Computed values

LAK gives Sn$_{2}$Ge$_{6}$Se$_{6}$TeS (space group Imm2, no. 44) (remark: doubtful: it includes the strain energy of another functional's geometry) a mixing enthalpy with respect to Amm2 SnGe$_{3}$Se$_{3}$Te and Amm2 SnGe$_{3}$Se$_{3}$S of 1.213 meV per atom.